## CdSe (cadmium selenide) (P6₃mc, #186), B4 structure, tensile axis ∥ [21̄1̄0], uniaxial stress state
DFT-r2SCAN results
stored elastic energy at 1% elongation: 0.4 meV/atom
stored elastic energy at 2.5% elongation: 2.3 meV/atom
stored elastic energy at 5% elongation: 8.8 meV/atom
stored elastic energy at 7.5% elongation: 18.9 meV/atom
stored elastic energy at 10% elongation: 32.0 meV/atom
stored elastic energy at 12.5% elongation: 47.3 meV/atom

## hafnon (hafnium silicate), As at an interstitial site (Asᵢ)
G0W0@r²SCAN + r²SCAN relaxation energies results
remark: a lower state may be missing; the host's gap may be too narrow; not converged with the cell's size; not checked against measurements
transition level ε(+/−) measured from the VBM: 4.56 eV
transition level ε(−/3−) measured from the VBM: 5.60 eV

## Si₃H₈/(CH₃)₃CN-covered tetragonal MoSi₂(112) (Si-terminated, 2.4 (CH₃)₃CN/nm²), slab area 1.65 × 10⁻¹⁴ cm² per cell
RPBE//rev-vdW-DF2 results
remark: the same calculation in rev-vdW-DF2 missed its lab check on clean surfaces; the clean surface's cell may differ in width
ΔΔE_ads vs. clean surface (positive = weaker binding): -0.01 eV

## Li on Ru's site in amorphous Ru50Zr50, mean over sites
PBEsol on r²SCAN geometries results
remark: not checked against measurements; a learned potential made the glass; sites were chosen for an easy hop of the host's atom
impurity–vacancy binding energy with a neighboring V_Ru (positive values mean attraction): -0.12 eV